Computed values

- 2H-WSe<sub>2</sub> (P63/mmc) with 6.25% of the Se atoms replaced by Cl (2.0×10²¹ cm⁻³), layered bulk crystal, periodic neutral dopants, pristine r2SCAN+rVV10 cell, no SOC: r²SCAN on r²SCAN+rVV10 geometries (remark: not checked against measurements) doping-induced shift of the fourth-lowest split conduction-band-edge level 0.207 eV, relative spectral weight of the fourth-lowest level of the split CB edge 9 %